{"formula": "dilithium disulfide (LiS)", "sg": "P63/mmc", "case": "+1.5% (0001) biaxial strain", "xc": "PET-OMat-S (machine-learned potential)", "energy relative to the unstrained cell [meV/atom]": 2.012, "mean in-plane stress, positive in tension [GPa]": 1.231}